1. rhombohedral Mn3ZnTe4 (R3m, No. 160): SevenNet-0 (machine-learned potential) (remark: not the ground state) formation energy per atom -0.2 eV per atom
2. trigonal ordered Sc0.25Ga0.5Al0.25N (P3m1, No. 156): OFR2 formation energy per atom -1.1 eV per atom
3. tetragonal Ni2TaSi2 (I4/mmm, No. 139): RPA@r²SCAN formation energy per atom -0.4 eV per atom
4. hexagonal CoCN2 (P63/mmc, No. 194): HSE06 formation energy per atom 0.3 eV per atom
5. tetragonal Al3Ni8C (P422, No. 89): rSCAN (remark: doubtful: it includes the strain energy of another functional's geometry) formation energy per atom 0.0 eV per atom
6. orthorhombic Ga2ZnGeN4 (Pmm2, No. 25): PET-OMat-S (machine-learned potential) formation energy per atom -0.3 eV per atom
7. SrCa2TeO6 (R-3): optPBE-vdW formation energy per atom -2.5 eV per atom
8. tetragonal AuIn3P4 (I-42m, No. 121): HSE06 formation energy per atom 0.0 eV per atom